Computed values

With NEVPT2, we obtain for TiMgTeO6 (P321, no. 150) a Ni²⁺ ³A_2 → ³T_2 transition energy of 1.04 eV, a Ni²⁺ ³A_2 → ³T_1(F) transition energy of 1.77 eV and a Ni²⁺ ³T_1(P) band position of 3.37 eV.